Task: estimate the r²SCAN result for NiFe3Ti4 in No. 47.
Answer: number of 3d electrons per titanium atom in filled states 2.9, centroid of the occupied Ti 3d PDOS (EF = 0) -2.21 eV, number of 3d electrons per iron atom in filled states 6.9, centroid of the occupied Fe 3d PDOS (EF = 0) -1.96 eV, number of 3d electrons per nickel atom in filled states 8.8 and centroid of the occupied Ni 3d PDOS (EF = 0) -2.74 eV

Task: estimate the r²SCAN result for CuPdSe2 in Pmna.
Answer: closest Cu–Se contact distance 2.41 Å and closest Pd–Se contact distance 2.45 Å

Q: What does r2SCAN+rVV10 shifted to the HSE06 gap give for C8H9BrF3NO in No. 1?
A: The long-wavelength limit of the optical refractive index n∞ is 1.65, the clamped-ion dielectric permittivity ε(∞) is 2.71, the refractive index at a wavelength of 589 nm is 1.67, the double refraction at long wavelengths is 0.129, the 589 nm birefringence is 0.145 and the Abbe coefficient is 40.

Q: What does r2SCAN+rVV10 give for HgGdCsSe3 in No. 63?
A: The band-gap shift per unit pressure is 28.7 meV/GPa, the calculated band-gap deformation potential dE_g/d ln V is -0.75 eV, the calculated volume deformation potential of the minimum direct band gap is -0.75 eV, the normalized volume derivative of the magnetic moment, (V/M)(dM/dV) is 0.01 and the bulk modulus (K) is 26.2 GPa.